DFT results

HSE06@PBE gives the (0 0 1) face of anhydrous sodium sulfate (V) (film thickness 6.2 Å) a computed bandgap energy of 6.33 eV.

As measured, CuAlSe2 (I-42d) has a band gap of 2.6 eV. HSE predicts that chalcopyrite CuAlSe2 (I-42d) has a computed bandgap energy of 2.11 eV.